formula & symmetry & case & functional & remark & result \\
\hline
O dangling bond (backed by three Hf) with F in place of the O near the interface of amorphous HfO2 on monolayer MoS2 & - & 2.0 Å into the a-HfO$_2$ from interface 1 & r2SCAN+rVV10 & one site in one model; not checked against measurements & passivation reaction energy (negative if exothermic) exchanging atoms with F2 molecules and O2 molecules (Fermi level at mid-gap of monolayer MoS2) -2.02 eV \\
4H-SiC & P63mc & Re on Si's site, 4H polytype, charge +1, spin 1, on the quasi-cubic site of Si, about C3v symmetry, nucleus: Si with 4 C at 1.88 to 1.90 Å, 3.16 Å from the atom with the most spin, mean of 9 alike & r2SCAN on HSE06 geometries & - & net spin on the atom (in its Voronoi cell) 0.025 electrons \\
corundum (Al$_2$O$_3$) & - & Ca-on-Al substitution next to a Ca-on-Al substitution (Ca$_{Al}$–Ca$_{Al}$), charge -1, spin 1/2, about C1 symmetry, nucleus: O with 2 Al at 1.85 to 1.92 Å and 2 Ca at 2.12 to 2.22 Å, with the most spin & r2SCAN on HSE06 geometries & - & quadrupole coupling eQVzz/h of ¹⁷O -7.80 MHz; net spin on the atom (in its Voronoi cell) 0.469 electrons \\
a-InGaZnO$_4$ obtained at a quenching rate of 3 K ps⁻¹ & - & O atom (bonded to 1 In, 1 Ga and 1 Zn; 3.42 Å from the defect) at an O vacancy holding one H (charge -1; as H on metal; the missing O was bonded to 1 In, 1 Ga and 1 Zn; nearest metals Ga at 1.6 Å, In at 1.9 Å, Zn at 1.9 Å, Ga at 3.2 Å and In at 3.5 Å) & HSE06 on r2SCAN geometries & such values missed their lab check; a learned potential made the glass; metals trap two of the electrons, and in HSE06 such forms are almost never as stable as charge +1; includes a lasting rearrangement of the glass; the sign means little, as η is near 1 & quadrupole coupling C_Q of ¹⁷O -3.18 MHz \\
amorphous Ga-Zn oxide (Ga:Zn = 1:2) & - & O atom (bonded to 1 Ga and 2 Zn; 1.84 Å from the defect) at interstitial H (charge +1; as a hydroxyl; nearest metals Zn at 2.4 Å, Zn at 2.4 Å, Zn at 2.4 Å, Ga at 2.6 Å and Zn at 2.8 Å) & r2SCAN & not checked against measurements; a learned potential made the glass; includes a lasting rearrangement of the glass; without the cell's charged background, about 0.2 eV higher per unit of positive charge; with the core hole its sign may differ & initial-state O 1s binding-energy shift (relative to its element's mean in the defect-free film) -0.40 eV; initial-state O 1s binding-energy shift (relative to the same atom without the defect) 0.12 eV \\
clean Cu(111) & - & C atom (bonded to 3 H and Al) of intact adsorbed AlMe, 1.14 nm⁻² coverage & r2SCAN on r2SCAN+rVV10 geometries & the hole is probably overscreened in this small cell & Bader charge of C (with the core hole, counting its charge) -1.39 e; adsorbate's gain of Bader electrons with the core hole (which overstates the charge transfer) 0.78 \\
amorphous SiO$_2$ (1.4 free OH per nm²) & - & top Si atom (originally bonded to 4 O) carrying 4 hfac (the surface has 4 H on its O atoms), surface unit cell of 1.45 nm² & r2SCAN+rVV10 & a state may be metastable; another Si also takes a fifth neighbour, which the equation doesn't show; crowded by its periodic images; one patch of a glass that a learned potential made; the site is in a strained three-membered ring; the surface is metastable, as it has a lower form & outward displacement of the Si atom 3.13 Å \\
hexagonal La$_2$O$_3$ & P$\bar{3}$m1, No. 164 & Y-on-La substitution (Y$_{La}$), charge -1, spin 1/2, about Cs symmetry, nucleus: Y with 7 O at 2.22 to 2.95 Å, part of the defect, 5.22 Å from the atom with the most spin & DD-PBE0 on HSE06 geometries & hardly checked against measurements for such a metal; the defect's images may have set the spin's place; the isotropic part lacks core polarization & isotropic ⁸⁹Y hyperfine coupling a 1.24 MHz; axial ⁸⁹Y hyperfine coupling b (A∥ = a + 2b) -0.88 MHz \\
AlH(CH$_3$) adsorbed on the mixed aluminum/rhodium-terminated (110) face of RhAl already covered with 7.9 CH$_3$ species per square nanometer & - & 1.01 nm² surface supercell & RPBE//rev-vdW-DF2 & the same calculation in rev-vdW-DF2 missed its lab check on clean surfaces; the surface itself rearranges; the layer rearranges into a higher form than its reference, and a lower one may exist; a bond is so stretched that an adsorbate may be little more than its pieces & change in adsorption energy from the clean surface (positive if weaker) 1.84 eV \\
interstitial hydrogen just below the aluminum-terminated (110) surface of Al$_3$Ti & - & adsorbate density 10.0 H nm⁻² (7/cell), lowest-energy subsurface position of the weakest-bound atom for depths down to 2.15 Å, remaining adsorbates on the surface & RPBE on rescaled rev-vdW-DF2 geometries & the same calculation in rev-vdW-DF2 missed its lab check on pure metals & energy relative to H on the surface 0.32 eV \\
AlN(10$\bar{1}$0) with NH$_2$ and H coadsorbed one per site on all first-layer Al and N atoms respectively & - & band of the Al-N stretch of NH2 bonded to Al and Hf (2 modes per cell) at the reacting site after the step N-H* + N-Hf(NH2)3* → (N)2Hf(NH2)2* + NH3 (earlier: HfCl4 binds at N-H and loses Cl as HCl, then NH3 replaces the grafted group's Cl with NH2, releasing HCl (three times)), 0.9 nm² supercell & rev-vdW-DF2 & the product may have lower forms & mean length of the stretching bonds 1.897 Å \\
amorphous 3:2:1 indium-gallium-zinc oxide & - & Zn atom (bonded to 4 O; 3.59 Å from the defect) at interstitial H (charge -1; as H on metal; nearest metals Ga at 1.6 Å, In at 2.3 Å, Zn at 2.7 Å, In at 2.8 Å and In at 3.3 Å) & LAK on r2SCAN geometries & such values missed their lab check; a learned potential made the glass; usually not the lowest form at this charge & quadrupole coupling C_Q of ⁶⁷Zn 28.1 MHz \\
single Ta adatom on Ru(0001) with both in-plane lattice constants reduced by 1.5% & - & - & PBEsol & the same calculation in r2SCAN+rVV10 missed its lab check on metal adatoms & adsorption energy from the free atom (negative if bound) -8.499 eV \\
interstitial H atom just below the stepped (211) surface of iridium & - & adsorbate density 15.1 H nm⁻² (11/cell), lowest-energy subsurface position of the weakest-bound atom for depths down to 2.15 Å, remaining adsorbates on the surface & r2SCAN+rVV10 on rescaled rev-vdW-DF2 geometries & the same calculation in rev-vdW-DF2 missed its lab check on pure metals & energy relative to H on the surface 1.41 eV \\
an extra Ag atom in amorphous LaAlO3 & - & mean over cells' lowest sites & r2SCAN+rVV10 on r2SCAN geometries & not checked against measurements; a learned potential made the glass & transition level above valence band (+1/-1) 3.03 eV \\
bare m-HfO$_2$(001) surface & - & F atom (bonded to Xe) of intact adsorbed XeF2, 0.95 nm⁻² coverage & HSE06 ΔSCF on r2SCAN+rVV10 geometries & its lab check passed, but had no case like this; the surface is metastable, as it has a lower form; at best metastable, as a reacted form is lower; less sure, as electrons probably drifted into a level that the hole pulls down & core-level F 1s binding energy (from the vacuum level of the adsorbate-free surface, calibrated to one measured line) 690.69 eV \\